Within r2SCAN, a (101)-oriented film of PtTe (about 14 Å thick, with S for the outermost Te) is found to have an electron affinity of 5.3 eV.
Ba3LaO4 in I4/mmm was studied in SevenNet-l3i5 (machine-learned potential), where its lowest optical phonon at the zone centre (negative if imaginary) equals -141.5 cm⁻¹.
Within PET-OMat-S (machine-learned potential), phosphorus at the sulfur position (P_{S}) (site 5 of 7) in ordered TaWS3.5Te0.5 in P3m1 (1 in 21) (remark: doubtful: it includes the strain energy of another functional's geometry) is found to have a substitution energy of 1.9 eV.
Bi3Sb5P6Se2 in Cm was studied in LDA (remark: doubtful: it includes the strain energy of another functional's geometry), where its energy of mixing from Bi4P3Se and Sb4P3Se in the Pm structure equals 0.223 meV/atom.
Within vdW-DF-cx, ordered Cs0.5Rb1.5PdSe2 in Cm (remark: doubtful: it includes the strain energy of another functional's geometry) is found to have an energy of formation of -0.9 eV/atom.
Within HSE06, AgAlS2O8 in C2/m is found to have a mean distance from S to its 4 nearest neighbours of 1.460 Å.
Within GW (G0W0@r2SCAN), RbHgF2Br in P21/m is found to have a calculated band gap of 5.1 eV.
Within HSE06, the (11-20) surface of CsCoF3 in P63/mmc (6.2 Å film) is found to have a net moment of 0.6 μB/atom.
Nb2Rh2In in I4/mmm was studied in HISS (remark: doubtful: it relaxed to a cell whose proportions differ from the given one's by over 8%), where its volume equals 17 Å³/atom.
Within r2SCAN+rVV10, antimony at the vanadium position (Sb_{V}) in Y2VO5 in C2/c (1 in 4) is found to have a substitution energy of 3.8 eV.
Within HISS, the (11-20) face of Fe2CoNi in R3m (3.7 Å film) (remark: doubtful: it includes the strain energy of another functional's geometry) is found to have a surface energy of 1.6 J/m2.
Within LDA, molybdenum at the magnesium position (Mo_{Mg}) in MgC2 in P42/mnm (1 in 16) is found to have a net spin moment of the cell of 2 μB and a largest spin moment on one atom of 1.406 μB.
Within HSE06, neutral antisite indium on the titanium sublattice (In_{Ti}) in Ti4AgIn3 in I4/mmm (32-atom cell, from the pure elements) (remark: doubtful: it includes the strain energy of another functional's geometry) is found to have a defect formation energy of 0.5 eV.
Indium at the zinc position (In_{Zn}) (site 6 of 7) in ordered Cd0.125Zn0.875Te in Cm (1 in 21) was studied in optPBE-vdW (remark: doubtful: it includes the strain energy of another functional's geometry), where its substitution energy equals 1.0 eV.
A neutral scandium monovacancy (V_{Sc}) (site 2 of 3) in Sc2InN3 in Pmmm (48-atom cell, from the pure elements) was studied in mBEEF (remark: doubtful: it includes the strain energy of another functional's geometry), where its defect formation energy equals 9.3 eV.
Antimony at the niobium position (Sb_{Nb}) in NbCrN in P4/nmm (1 in 8) was studied in r2SCAN, where its substitution energy equals 5.8 eV.